First-principles data

Nb3AlC2 (niobium aluminum carbide) in P6_3/mmc, No. 194
functional: r2SCAN
density of states within about 0.4 eV of the Fermi energy: 0.264 states/eV per atom

CaSF in C2/m, No. 12, same cell size and shape as BaSF
functional: HSE06
⟨dNN⟩: 2.358 angstrom
average of the 4 shortest interatomic distances from the Ca site: 2.496 angstrom